Simulation summary

Task: estimate the HSE06 (partly with r²SCAN force constants) + T-matrix and Boltzmann transport result for sodium in an interstitial position in germanium (1E20 defects/cc, defect charge +1, free-carrier scattering off) (remark: the same calculation in r2SCAN missed its lab check on dopants that give free carriers).
Answer: κ_ph at T = 200 K 77.5 W/(m K), κ_ph at T = 400 K 39.2 W/(m K) and κ_ph at T = 600 K 26.4 W/(m K)

Task: estimate the RPBE on r²SCAN+rVV10 geometries result for Pb single atom on defective free-standing 1H-WS2 monolayer with a seven-atom vacancy (1 W + its 6 S neighbours) (remark: the same calculation in r2SCAN+rVV10 missed its lab check; the empty opening is metastable).
Answer: binding energy at the most stable site, relative to the free atom (positive = bound) 6.10 eV and energy at the most stable site relative to an adatom on the pristine sheet -5.66 eV

Task: estimate the LAK on r²SCAN geometries result for an In atom (bonded to 5 O; 3.78 Å from the defect) at interstitial H (charge +1; as a hydroxyl; nearest metals Zn at 2.5 Å, In at 2.6 Å, Ga at 2.6 Å, In at 3.3 Å and Ga at 3.4 Å) in amorphous phase of In-Ga-Zn-O with 4:2:3 cation stoichiometry (remark: such values missed their lab check, which had only other elements; a learned potential made the glass; includes a lasting rearrangement of the glass).
Answer: quadrupole coupling constant C_Q of ¹¹⁵In 208 MHz

Q: What does PBE0-D3(BJ)//ωB97X-D3(BJ) give for bond scission in a free Mo(C6H6)(CO)3 molecule to form Mo(CO)3 and C6H6 (remark: not checked against measurements)?
A: The BDE at 0 K is 2.56 eV.

Q: What does ωB97M(2) with measured sublimation enthalpies give for the conversion of Mo(C6H6)2(g) + 6 H2(g) into elemental Mo(s) + 6 C2H4(g) (remark: the same calculation in ωB97M-V missed its lab check)?
A: The ΔH_rxn(298 K) is 0.29 eV.

Q: What does PBEsol ΔSCF on HSE06 geometries give for an O atom (bonded to 1 Si at 1.66 Å and 2 Hf at 2.06 to 2.32 Å; 2.9 Å from the defect's centre; 0.2 Å into the amorphous SiO2 from the interface) at interstitial O (charge -2; 0.6 Å into the amorphous SiO2 from the interface) in a stack of orthorhombic-phase (100) HfO2 on top of a-SiO2 (remark: atoms' shifts narrowly missed their lab check; one small model of the interface)?
A: The E_B(O 1s, with defect) − E_B(O 1s, same atom without defect) is -0.49 eV, the initial-state part of the defect-induced O 1s BE shift (same atom, with vs. without the defect) is -0.51 eV and the core-hole screening contribution to the O 1s shift with respect to the same atom in the absence of the defect is 0.02 eV.

Task: estimate the rev-vdW-DF2 result for the reaction Al(N(CH3)2)2(acac)* → Al(N(CH3)2)2* + acac* on Al-terminated θ-CuAl2(001) (acac: acetylacetonate) (remark: this method puts whole depositions too far uphill; the surface itself rearranges).
Answer: reaction energy E_rxn, non-interacting separate adsorbates -0.04 eV

Q: What does transition-state theory on ωB97M-V//r²SCAN+rVV10 give for the reaction Si-H* + PH2(tBu) → Si-PH2* + isobutane (PH2(tBu) = (tert-butyl)phosphine) on Si(110) at 1 ML H coverage (one H on every top-layer Si) (10 Pa gas pressure, 1.25 nm² cell) (remark: r2SCAN+rVV10 missed its lab check on sticking probabilities; from a constrained structure, not a true saddle; with estimated vibrations)?
A: The base-10 logarithm of the unimolecular rate constant from the adsorbed state in s⁻¹ at 250 °C is -28.0.